Relaxed structures from a DFT study of a neutral N atom on Si's site in clean Si(001)-2×1, with its top layer of Sb

They can include metastable forms and reference structures, such as a clean host or a free molecule. Learned potentials proposed many of the starting structures, and made any amorphous part.

A slab (H32NSb16Si207, net moment 1 μB), relaxed in r2SCAN+rVV10 with the first 64 atoms held:
256
Lattice="15.3748 0 0 0 15.3748 0 0 0 32.5" pbc="T T F"
H 1.133 1.922 6
H 2.711 1.922 6
H 4.977 1.922 6
H 6.554 1.922 6
H 8.82 1.922 6
H 10.398 1.922 6
H 12.664 1.922 6
H 14.242 1.922 6
H 1.133 5.766 6
H 2.711 5.766 6
H 4.977 5.766 6
H 6.554 5.766 6
H 8.82 5.766 6
H 10.398 5.766 6
H 12.664 5.766 6
H 14.242 5.766 6
H 1.133 9.609 6
H 2.711 9.609 6
H 4.977 9.609 6
H 6.554 9.609 6
H 8.82 9.609 6
H 10.398 9.609 6
H 12.664 9.609 6
H 14.242 9.609 6
H 1.133 13.453 6
H 2.711 13.453 6
H 4.977 13.453 6
H 6.554 13.453 6
H 8.82 13.453 6
H 10.398 13.453 6
H 12.664 13.453 6
H 14.242 13.453 6
Si 0 1.922 6.968
Si 3.844 1.922 6.968
Si 7.687 1.922 6.968
Si 11.531 1.922 6.968
Si 0 5.766 6.968
Si 3.844 5.766 6.968
Si 7.687 5.766 6.968
Si 11.531 5.766 6.968
Si 0 9.609 6.968
Si 3.844 9.609 6.968
Si 7.687 9.609 6.968
Si 11.531 9.609 6.968
Si 0 13.453 6.968
Si 3.844 13.453 6.968
Si 7.687 13.453 6.968
Si 11.531 13.453 6.968
Si 0 0 8.327
Si 3.844 0 8.327
Si 7.687 0 8.327
Si 11.531 0 8.327
Si 0 3.844 8.327
Si 3.844 3.844 8.327
Si 7.687 3.844 8.327
Si 11.531 3.844 8.327
Si 0 7.687 8.327
Si 3.844 7.687 8.327
Si 7.687 7.687 8.327
Si 11.531 7.687 8.327
Si 0 11.531 8.327
Si 3.844 11.531 8.327
Si 7.687 11.531 8.327
Si 11.531 11.531 8.327
Si 1.92 -0.001 9.682
Si 5.765 0 9.687
Si 9.61 0 9.682
Si 13.454 0 9.687
Si 1.921 3.844 9.682
Si 5.765 3.844 9.687
Si 9.61 3.844 9.682
Si 13.454 3.844 9.687
Si 1.921 7.688 9.681
Si 5.765 7.688 9.687
Si 9.61 7.688 9.681
Si 13.453 7.687 9.687
Si 1.921 11.531 9.681
Si 5.765 11.531 9.687
Si 9.61 11.531 9.681
Si 13.454 11.531 9.686
Si 1.92 1.922 11.038
Si 5.765 1.922 11.048
Si 9.611 1.922 11.037
Si 13.455 1.922 11.048
Si 1.92 5.767 11.038
Si 5.765 5.766 11.048
Si 9.611 5.766 11.037
Si 13.454 5.766 11.048
Si 1.92 9.61 11.036
Si 5.765 9.61 11.048
Si 9.611 9.61 11.036
Si 13.454 9.609 11.047
Si 1.916 13.452 11.039
Si 5.764 13.452 11.048
Si 9.612 13.452 11.038
Si 13.457 13.451 11.047
Si 0.005 1.922 12.405
Si 3.836 1.922 12.4
Si 7.695 1.921 12.4
Si 11.527 1.922 12.401
Si 0.005 5.768 12.406
Si 3.835 5.767 12.4
Si 7.695 5.767 12.4
Si 11.527 5.767 12.401
Si 0.005 9.609 12.402
Si 3.835 9.611 12.399
Si 7.695 9.61 12.399
Si 11.527 9.61 12.4
Si 0.003 13.448 12.411
Si 3.832 13.452 12.398
Si 7.695 13.451 12.399
Si 11.531 13.452 12.4
Si 0.007 -0.001 13.765
Si 11.528 -0.002 13.758
Si 0.008 3.845 13.764
Si 3.831 3.845 13.757
Si 7.699 3.844 13.757
Si 11.525 3.845 13.759
Si 0.008 7.691 13.765
Si 3.832 7.69 13.759
Si 7.699 7.69 13.758
Si 11.525 7.69 13.76
Si 0.005 11.522 13.773
Si 3.826 11.532 13.758
Si 7.699 11.53 13.76
Si 11.529 11.531 13.759
Si 3.829 15.373 13.756
Si 7.7 15.372 13.757
Si 13.452 0.003 15.109
Si 1.921 3.846 15.142
Si 5.764 3.844 15.09
Si 9.613 3.845 15.135
Si 13.452 3.848 15.106
Si 1.922 7.692 15.143
Si 5.765 7.692 15.093
Si 9.612 7.691 15.136
Si 13.452 7.692 15.107
Si 1.92 11.523 15.15
Si 5.76 11.533 15.088
Si 9.618 11.534 15.134
Si 13.449 11.52 15.117
Si 1.92 15.372 15.142
Si 5.763 15.369 15.089
Si 9.617 15.369 15.132
Si 5.761 1.917 16.432
Si 5.766 5.768 16.437
Si 5.76 9.617 16.439
Si 5.763 13.449 16.442
Si 1.917 1.922 16.506
Si 9.619 1.916 16.492
Si 13.451 1.929 16.462
Si 1.922 5.771 16.508
Si 9.612 5.769 16.5
Si 13.454 5.772 16.456
Si 1.928 9.602 16.528
Si 9.62 9.615 16.502
Si 13.444 9.599 16.482
Si 1.917 13.449 16.51
Si 9.615 13.451 16.505
Si 13.452 13.451 16.456
Si 3.873 1.914 17.825
Si 7.661 1.906 17.799
Si 11.555 1.93 17.847
Si 15.345 1.932 17.849
Si 3.879 5.767 17.829
Si 7.657 5.77 17.821
Si 11.559 5.775 17.839
Si 15.347 5.772 17.843
Si 7.659 9.638 17.806
Si 3.873 13.437 17.832
Si 7.658 13.448 17.825
Si 11.563 13.451 17.845
Si 15.342 13.459 17.846
Si 3.89 9.596 17.857
Si 11.544 9.596 17.876
Si 15.347 9.604 17.858
Si 7.649 3.822 19.144
Si 7.645 7.723 19.144
Si 11.573 0.003 19.199
Si 15.321 0.009 19.207
Si 3.881 3.842 19.172
Si 11.569 3.863 19.201
Si 15.338 3.859 19.21
Si 3.915 7.666 19.22
Si 11.544 7.663 19.246
Si 15.341 7.679 19.221
Si 3.902 11.524 19.209
Si 7.651 11.537 19.197
Si 11.571 11.534 19.218
Si 15.338 11.536 19.204
Si 3.873 15.362 19.176
Si 7.639 15.37 19.172
Si 9.588 3.872 20.447
Si 9.598 15.373 20.448
Si 1.918 -0.001 20.464
Si 1.938 3.853 20.471
Si 1.947 7.673 20.483
Si 9.541 7.683 20.494
Si 1.931 11.528 20.471
Si 9.603 11.543 20.49
Si 5.774 3.82 20.58
Si 13.448 3.863 20.642
Si 5.829 7.676 20.643
Si 5.753 15.347 20.604
Si 13.442 0.024 20.661
Si 13.45 7.688 20.659
Si 5.786 11.518 20.657
Si 13.461 11.544 20.651
Si 9.585 1.934 21.743
Si 1.915 1.923 21.786
Si 2.038 5.759 21.82
Si 9.297 5.756 21.819
Si 1.948 9.605 21.796
Si 9.609 9.615 21.811
Si 1.921 13.453 21.792
Si 9.597 13.477 21.808
Si 5.738 1.897 21.965
Si 6.103 5.711 21.962
Si 13.478 9.621 22.042
Si 5.768 13.455 22.035
Si 13.451 13.471 22.047
Si 13.432 1.96 22.057
Si 13.411 5.769 22.052
Si 5.808 9.591 22.054
N 7.743 5.566 22.667
Si 3.736 1.916 23.229
Si 7.754 1.998 23.169
Si 11.359 1.987 23.243
Si 0.156 5.762 23.246
Si 3.964 5.756 23.225
Si 11.251 5.831 23.197
Si 11.441 9.65 23.247
Si 0.113 1.938 23.26
Si 0.144 9.601 23.262
Si 3.763 9.603 23.253
Si 7.832 9.585 23.309
Si 0.116 13.456 23.259
Si 3.731 13.453 23.251
Si 7.79 13.52 23.279
Si 11.412 13.5 23.264
Sb 7.887 4.296 24.416
Sb 0.453 0.007 24.936
Sb 3.401 0.006 24.928
Sb 8.12 0.129 24.94
Sb 11.064 0.068 24.936
Sb 3.475 3.847 24.909
Sb 0.52 3.853 24.941
Sb 10.773 3.933 24.869
Sb 0.524 7.674 24.937
Sb 3.481 7.665 24.919
Sb 11.169 7.739 24.94
Sb 0.466 11.53 24.94
Sb 3.414 11.528 24.934
Sb 11.091 11.57 24.94
Sb 8.149 11.565 24.963
Sb 8.298 7.771 25.102

A slab (H32NSb16Si207, net moment 1 μB), relaxed in r2SCAN+rVV10 with the first 64 atoms held:
256
Lattice="15.3748 0 0 0 15.3748 0 0 0 32.5" pbc="T T F"
H 1.133 1.922 6
H 2.711 1.922 6
H 4.977 1.922 6
H 6.554 1.922 6
H 8.82 1.922 6
H 10.398 1.922 6
H 12.664 1.922 6
H 14.242 1.922 6
H 1.133 5.766 6
H 2.711 5.766 6
H 4.977 5.766 6
H 6.554 5.766 6
H 8.82 5.766 6
H 10.398 5.766 6
H 12.664 5.766 6
H 14.242 5.766 6
H 1.133 9.609 6
H 2.711 9.609 6
H 4.977 9.609 6
H 6.554 9.609 6
H 8.82 9.609 6
H 10.398 9.609 6
H 12.664 9.609 6
H 14.242 9.609 6
H 1.133 13.453 6
H 2.711 13.453 6
H 4.977 13.453 6
H 6.554 13.453 6
H 8.82 13.453 6
H 10.398 13.453 6
H 12.664 13.453 6
H 14.242 13.453 6
Si 0 1.922 6.968
Si 3.844 1.922 6.968
Si 7.687 1.922 6.968
Si 11.531 1.922 6.968
Si 0 5.766 6.968
Si 3.844 5.766 6.968
Si 7.687 5.766 6.968
Si 11.531 5.766 6.968
Si 0 9.609 6.968
Si 3.844 9.609 6.968
Si 7.687 9.609 6.968
Si 11.531 9.609 6.968
Si 0 13.453 6.968
Si 3.844 13.453 6.968
Si 7.687 13.453 6.968
Si 11.531 13.453 6.968
Si 0 0 8.327
Si 3.844 0 8.327
Si 7.687 0 8.327
Si 11.531 0 8.327
Si 0 3.844 8.327
Si 3.844 3.844 8.327
Si 7.687 3.844 8.327
Si 11.531 3.844 8.327
Si 0 7.687 8.327
Si 3.844 7.687 8.327
Si 7.687 7.687 8.327
Si 11.531 7.687 8.327
Si 0 11.531 8.327
Si 3.844 11.531 8.327
Si 7.687 11.531 8.327
Si 11.531 11.531 8.327
Si 1.921 0 9.681
Si 5.765 0 9.687
Si 9.61 0 9.681
Si 13.454 0.001 9.686
Si 1.921 3.844 9.681
Si 5.765 3.843 9.687
Si 9.61 3.844 9.681
Si 13.453 3.844 9.687
Si 1.921 7.687 9.682
Si 5.765 7.687 9.687
Si 9.61 7.687 9.682
Si 13.454 7.687 9.688
Si 1.92 11.532 9.682
Si 5.765 11.531 9.687
Si 9.61 11.532 9.682
Si 13.454 11.532 9.688
Si 1.92 1.922 11.036
Si 5.765 1.921 11.048
Si 9.611 1.921 11.036
Si 13.454 1.922 11.046
Si 1.92 5.764 11.038
Si 5.765 5.765 11.048
Si 9.611 5.765 11.037
Si 13.454 5.765 11.048
Si 1.92 9.609 11.038
Si 5.765 9.609 11.048
Si 9.611 9.609 11.037
Si 13.455 9.609 11.048
Si 1.916 13.454 11.039
Si 5.764 13.454 11.048
Si 9.612 13.454 11.038
Si 13.457 13.455 11.047
Si 0.005 1.922 12.402
Si 3.835 1.921 12.399
Si 7.695 1.921 12.399
Si 11.527 1.921 12.4
Si 0.005 5.763 12.406
Si 3.835 5.764 12.401
Si 7.695 5.764 12.4
Si 11.527 5.764 12.401
Si 0.006 9.61 12.405
Si 3.836 9.609 12.4
Si 7.695 9.61 12.4
Si 11.527 9.609 12.401
Si 0.003 13.458 12.411
Si 3.832 13.454 12.398
Si 7.695 13.455 12.399
Si 11.531 13.454 12.4
Si 0.006 0.009 13.773
Si 3.826 -0.001 13.758
Si 7.699 0.001 13.76
Si 11.529 0.001 13.759
Si 0.008 3.839 13.765
Si 3.831 3.841 13.759
Si 7.699 3.841 13.758
Si 11.525 3.842 13.76
Si 0.008 7.686 13.764
Si 3.831 7.686 13.758
Si 7.699 7.687 13.757
Si 11.525 7.686 13.759
Si 0.007 11.532 13.765
Si 3.829 11.533 13.757
Si 7.699 11.533 13.757
Si 11.528 11.533 13.758
Si 13.449 0.011 15.117
Si 1.922 3.839 15.143
Si 5.765 3.839 15.093
Si 9.612 3.84 15.136
Si 13.452 3.839 15.106
Si 1.921 7.686 15.142
Si 5.764 7.687 15.091
Si 9.612 7.686 15.135
Si 13.452 7.684 15.105
Si 1.92 11.534 15.142
Si 5.763 11.537 15.089
Si 9.617 11.537 15.132
Si 13.452 11.529 15.109
Si 5.76 15.372 15.088
Si 9.618 15.372 15.134
Si 1.92 0.008 15.15
Si 5.76 1.914 16.439
Si 5.766 5.763 16.437
Si 5.76 9.615 16.432
Si 5.763 13.457 16.443
Si 1.928 1.929 16.528
Si 9.62 1.915 16.502
Si 13.444 1.932 16.482
Si 1.921 5.761 16.508
Si 9.612 5.762 16.5
Si 13.454 5.759 16.456
Si 1.916 9.61 16.506
Si 9.619 9.615 16.492
Si 13.451 9.602 16.462
Si 1.918 13.457 16.51
Si 9.615 13.455 16.505
Si 13.452 13.455 16.456
Si 7.659 1.893 17.806
Si 3.878 5.764 17.829
Si 7.657 5.761 17.821
Si 11.559 5.756 17.839
Si 15.346 5.759 17.843
Si 3.873 9.617 17.825
Si 7.661 9.626 17.799
Si 11.555 9.601 17.846
Si 15.345 9.599 17.849
Si 15.342 13.447 17.846
Si 3.873 13.469 17.832
Si 7.658 13.458 17.826
Si 11.563 13.455 17.846
Si 3.891 1.935 17.857
Si 11.544 1.935 17.876
Si 15.347 1.928 17.859
Si 7.645 3.808 19.144
Si 7.648 7.709 19.143
Si 3.903 0.007 19.21
Si 3.915 3.865 19.219
Si 11.544 3.868 19.245
Si 15.341 3.852 19.221
Si 3.879 7.689 19.172
Si 11.568 7.668 19.201
Si 15.337 7.672 19.21
Si 3.873 11.544 19.177
Si 7.638 11.536 19.173
Si 11.574 11.528 19.199
Si 15.321 11.522 19.207
Si 7.651 15.369 19.198
Si 11.571 15.372 19.218
Si 15.338 15.37 19.204
Si 9.588 7.658 20.446
Si 9.598 11.533 20.448
Si 1.932 0.003 20.471
Si 9.541 3.847 20.493
Si 1.947 3.858 20.483
Si 1.937 7.678 20.471
Si 1.918 11.532 20.464
Si 9.603 15.364 20.491
Si 5.829 3.854 20.643
Si 5.773 7.713 20.578
Si 13.447 7.668 20.643
Si 5.753 11.56 20.605
Si 5.787 0.014 20.659
Si 13.449 3.842 20.659
Si 13.442 11.507 20.661
Si 13.461 15.361 20.651
Si 9.585 9.596 21.742
Si 1.949 1.927 21.796
Si 9.61 1.917 21.811
Si 2.037 5.772 21.82
Si 9.295 5.774 21.818
Si 1.915 9.608 21.786
Si 9.597 13.428 21.809
Si 1.921 13.453 21.792
Si 13.478 1.91 22.042
Si 6.102 5.822 21.96
Si 5.738 9.634 21.965
Si 13.451 13.435 22.047
Si 5.768 13.452 22.036
Si 5.809 1.941 22.056
Si 13.41 5.762 22.053
Si 13.432 9.571 22.057
N 7.742 5.965 22.666
Si 11.442 1.881 23.249
Si 11.249 5.696 23.197
Si 0.155 5.769 23.246
Si 3.964 5.775 23.224
Si 7.755 9.533 23.168
Si 11.358 9.544 23.242
Si 3.735 9.615 23.23
Si 0.144 1.93 23.262
Si 3.763 1.928 23.253
Si 7.834 1.946 23.31
Si 0.112 9.593 23.261
Si 7.791 13.384 23.279
Si 11.412 13.406 23.265
Si 0.116 13.45 23.259
Si 3.731 13.453 23.251
Sb 7.885 7.235 24.415
Sb 0.466 0.001 24.939
Sb 3.414 0.003 24.935
Sb 11.172 3.791 24.943
Sb 0.525 3.857 24.938
Sb 3.481 3.867 24.918
Sb 10.771 7.597 24.867
Sb 0.519 7.677 24.94
Sb 3.475 7.684 24.91
Sb 8.12 11.4 24.941
Sb 0.453 11.524 24.936
Sb 3.401 11.525 24.928
Sb 11.064 11.462 24.936
Sb 11.091 15.336 24.941
Sb 8.15 15.341 24.962
Sb 8.299 3.754 25.109

A slab (H32NSb16Si207, net moment 1 μB), relaxed in r2SCAN+rVV10 with the first 64 atoms held:
256
Lattice="15.3748 0 0 0 15.3748 0 0 0 32.5" pbc="T T F"
H 1.133 1.922 6
H 2.711 1.922 6
H 4.977 1.922 6
H 6.554 1.922 6
H 8.82 1.922 6
H 10.398 1.922 6
H 12.664 1.922 6
H 14.242 1.922 6
H 1.133 5.766 6
H 2.711 5.766 6
H 4.977 5.766 6
H 6.554 5.766 6
H 8.82 5.766 6
H 10.398 5.766 6
H 12.664 5.766 6
H 14.242 5.766 6
H 1.133 9.609 6
H 2.711 9.609 6
H 4.977 9.609 6
H 6.554 9.609 6
H 8.82 9.609 6
H 10.398 9.609 6
H 12.664 9.609 6
H 14.242 9.609 6
H 1.133 13.453 6
H 2.711 13.453 6
H 4.977 13.453 6
H 6.554 13.453 6
H 8.82 13.453 6
H 10.398 13.453 6
H 12.664 13.453 6
H 14.242 13.453 6
Si 0 1.922 6.968
Si 3.844 1.922 6.968
Si 7.687 1.922 6.968
Si 11.531 1.922 6.968
Si 0 5.766 6.968
Si 3.844 5.766 6.968
Si 7.687 5.766 6.968
Si 11.531 5.766 6.968
Si 0 9.609 6.968
Si 3.844 9.609 6.968
Si 7.687 9.609 6.968
Si 11.531 9.609 6.968
Si 0 13.453 6.968
Si 3.844 13.453 6.968
Si 7.687 13.453 6.968
Si 11.531 13.453 6.968
Si 0 0 8.327
Si 3.844 0 8.327
Si 7.687 0 8.327
Si 11.531 0 8.327
Si 0 3.844 8.327
Si 3.844 3.844 8.327
Si 7.687 3.844 8.327
Si 11.531 3.844 8.327
Si 0 7.687 8.327
Si 3.844 7.687 8.327
Si 7.687 7.687 8.327
Si 11.531 7.687 8.327
Si 0 11.531 8.327
Si 3.844 11.531 8.327
Si 7.687 11.531 8.327
Si 11.531 11.531 8.327
Si 1.922 -0.001 9.681
Si 5.766 -0.001 9.688
Si 9.609 -0.001 9.681
Si 1.922 3.843 9.68
Si 5.766 3.843 9.687
Si 9.609 3.843 9.68
Si 13.453 3.843 9.687
Si 1.922 7.688 9.68
Si 5.766 7.688 9.687
Si 9.609 7.688 9.68
Si 13.453 7.688 9.687
Si 1.922 11.532 9.681
Si 5.766 11.532 9.688
Si 9.609 11.532 9.681
Si 13.453 11.535 9.689
Si 13.453 15.371 9.689
Si 1.921 1.921 11.035
Si 5.766 1.921 11.048
Si 9.61 1.921 11.035
Si 13.453 1.92 11.046
Si 1.921 5.766 11.035
Si 5.766 5.766 11.047
Si 9.61 5.766 11.035
Si 13.453 5.766 11.047
Si 1.922 9.61 11.035
Si 5.766 9.61 11.048
Si 9.61 9.61 11.035
Si 13.453 9.611 11.046
Si 1.922 13.453 11.038
Si 9.609 13.453 11.038
Si 5.766 13.453 11.053
Si 13.453 13.453 11.059
Si 0.006 1.92 12.398
Si 3.836 1.921 12.399
Si 7.695 1.921 12.399
Si 11.525 1.92 12.398
Si 0.007 5.766 12.4
Si 3.836 5.766 12.399
Si 7.695 5.766 12.399
Si 11.524 5.766 12.4
Si 0.006 9.611 12.398
Si 3.836 9.61 12.399
Si 7.695 9.61 12.399
Si 11.525 9.611 12.398
Si 0.012 13.453 12.411
Si 3.835 13.453 12.405
Si 7.696 13.453 12.405
Si 11.519 13.453 12.411
Si 0.015 0.005 13.767
Si 3.831 0.002 13.763
Si 7.7 0.003 13.763
Si 11.516 0.005 13.767
Si 0.009 3.841 13.756
Si 3.831 3.843 13.756
Si 7.7 3.843 13.756
Si 11.522 3.841 13.756
Si 0.009 7.69 13.756
Si 3.832 7.688 13.756
Si 7.7 7.688 13.756
Si 11.523 7.69 13.756
Si 0.015 11.526 13.767
Si 3.831 11.529 13.763
Si 7.701 11.529 13.763
Si 11.516 11.526 13.767
Si 5.766 0.002 15.094
Si 13.453 0 15.097
Si 1.919 3.841 15.135
Si 5.766 3.843 15.089
Si 9.612 3.841 15.136
Si 13.453 3.841 15.094
Si 1.919 7.691 15.135
Si 5.766 7.688 15.089
Si 9.613 7.69 15.136
Si 13.453 7.69 15.094
Si 5.766 11.529 15.094
Si 13.453 11.531 15.097
Si 1.926 0.01 15.154
Si 9.605 0.011 15.155
Si 1.926 11.521 15.154
Si 9.605 11.521 15.155
Si 5.766 1.925 16.444
Si 13.453 1.92 16.445
Si 5.766 5.766 16.435
Si 13.453 5.766 16.439
Si 5.766 9.606 16.444
Si 13.453 9.611 16.445
Si 5.766 13.453 16.438
Si 13.453 13.453 16.448
Si 1.931 1.938 16.529
Si 9.6 1.938 16.53
Si 1.909 5.766 16.492
Si 9.622 5.766 16.492
Si 1.932 9.593 16.529
Si 9.6 9.593 16.529
Si 1.916 13.453 16.509
Si 9.616 13.453 16.509
Si 11.567 1.923 17.84
Si 15.338 1.923 17.84
Si 3.863 5.766 17.807
Si 7.668 5.765 17.807
Si 11.568 5.766 17.831
Si 15.338 5.766 17.831
Si 11.568 9.608 17.84
Si 15.339 9.608 17.84
Si 3.874 13.453 17.821
Si 7.658 13.453 17.821
Si 11.569 13.453 17.843
Si 15.337 13.453 17.843
Si 3.9 1.944 17.858
Si 7.631 1.944 17.858
Si 3.9 9.588 17.858
Si 7.631 9.587 17.858
Si 3.886 -0.001 19.179
Si 7.646 -0.001 19.179
Si 11.581 0.002 19.202
Si 15.325 0.002 19.202
Si 11.586 3.847 19.193
Si 15.32 3.847 19.192
Si 3.913 3.891 19.214
Si 7.618 3.891 19.215
Si 3.913 7.641 19.214
Si 7.618 7.639 19.215
Si 11.586 7.684 19.193
Si 15.32 7.684 19.192
Si 3.886 11.532 19.179
Si 7.646 11.532 19.179
Si 11.582 11.529 19.202
Si 15.325 11.529 19.202
Si 1.923 3.841 20.433
Si 9.608 3.842 20.434
Si 1.923 7.69 20.433
Si 9.608 7.689 20.434
Si 1.925 11.534 20.455
Si 9.607 11.534 20.455
Si 1.925 15.372 20.455
Si 9.607 15.372 20.456
Si 5.766 0.032 20.605
Si 5.766 11.499 20.605
Si 13.453 0.012 20.662
Si 13.453 3.856 20.657
Si 5.765 4.084 20.715
Si 5.764 7.447 20.714
Si 13.453 7.676 20.657
Si 13.454 11.52 20.662
Si 2.026 5.766 21.731
Si 9.505 5.766 21.734
Si 1.93 1.923 21.769
Si 9.602 1.924 21.77
N 5.761 5.765 21.79
Si 1.93 9.607 21.769
Si 9.602 9.608 21.769
Si 1.925 13.453 21.787
Si 9.607 13.453 21.787
Si 5.766 2.002 21.973
Si 5.766 9.529 21.973
Si 5.766 13.453 22.015
Si 13.453 13.453 22.045
Si 13.454 1.944 22.062
Si 13.454 5.766 22.072
Si 13.454 9.587 22.062
Si 4.081 5.766 22.893
Si 7.453 5.765 22.901
Si 3.762 1.905 23.199
Si 7.77 1.906 23.201
Si 0.216 5.766 23.231
Si 11.317 5.765 23.233
Si 3.763 9.627 23.2
Si 7.77 9.625 23.201
Si 3.737 13.453 23.246
Si 7.795 13.454 23.246
Si 0.144 1.947 23.26
Si 11.389 1.947 23.261
Si 0.144 9.584 23.261
Si 11.389 9.584 23.26
Si 0.121 13.454 23.256
Si 11.412 13.453 23.256
Sb 3.667 3.949 24.726
Sb 7.868 3.948 24.732
Sb 3.669 7.582 24.727
Sb 7.87 7.583 24.731
Sb 0.472 0.01 24.929
Sb 3.419 0.016 24.92
Sb 8.114 0.016 24.921
Sb 11.061 0.009 24.929
Sb 0.668 3.867 24.911
Sb 10.869 3.866 24.912
Sb 0.669 7.664 24.91
Sb 10.87 7.665 24.912
Sb 0.472 11.522 24.929
Sb 3.419 11.515 24.921
Sb 8.113 11.515 24.92
Sb 11.06 11.522 24.929
